Calculated properties

Compound, Space group, System, Functional, Remark, Calculated band gap [eV], experiment
SrCaWO5, P1, -, DD-PBE0, -, 6.11, -
(100) Ta2Ni3 surface, P4/nmm, 9.4 Å thick layer, r²SCAN+SOC, -, 0.00, -
Ca3Cu2O4Br2, I4/mmm, "two-dimensional structure, layer count 2", HSE12s, -, 0.00, -
MgLuAlO4, R3m, -, HISS, -, 6.52, -
Mg2SeI2, R-3m, "sheet, 1 layer", HSE06+D3, -, 3.52, -
(001) NbGa surface, I41/amd, 19.7 Å thick layer, BLYP, -, 0.00, -
RbCdInI4Br2, C2, -, HSE06, -, 2.98, -
(110) LaY3In2 surface, Pmc21, 4.7 Å thick layer, HSE06, -, 0.00, -
(100) Al5PSb4 surface, I-4, 4.7 Å thick layer, HSE06, doubtful: so small a gap may close between the k-points, 0.07, -
NbPdTe2, P21/c, -, rev-vdW-DF2, -, 0.00, -
(11-20) Al2BPAs2 surface, P3m1, 3.7 Å thick layer, HISS+SOC, -, 1.45, -
TaTiV2Si2, P4mm, -, WC, -, 0.00, -
(100) BaMgAgGe2 surface, I-4m2, 6.8 Å thick layer, HSE06, -, 0.00, -
(10-10) CaAg2In surface, P63/mmc, 12.3 Å thick layer, SOGGA, -, 0.00, -
Sn3Se4, R-3m, "sheet, 1 layer", HSE06, -, 0.00, -
PdIrTe3, Cmc21, "(010) surface, 10.4 Å film", BEEF-vdW, -, 0.00, -
(010) Ag2HgGeS3Se surface, Cm, 4.0 Å thick layer, HISS+SOC, -, 3.25, -
Y3C, -, "(11-20) film, about 7 Å thick, with Lu for the outermost Y", HSE06, -, 0.00, -
RhAs, Pnma, "(100) surface, 5.6 Å film", r²SCAN, -, 0.00, "bulk RhAs (B31, Pnma): band gap = 0 eV (a metal, no gap)"
Cu3AgZn2Si2S8, C2, -, DD-RSH-CAM, -, 3.55, -
ScHCl, R-3m, "two-dimensional structure, layer count 3", HSE06+D3(BJ), -, 0.00, -
ZrMnGe, -, "(001) thin film, about 14 Å thick, orientation given in the ordered crystal's axes, with hafnium in place of the outermost zirconium", PBEsol+DMFT, -, 0.00, -
CaAgO2, C2/m, -, PBEsol, -, 0.00, -
(110) Fr2ScAgCl6 surface, Fm-3m, 11.0 Å thick layer, HISS+SOC, -, 5.25, -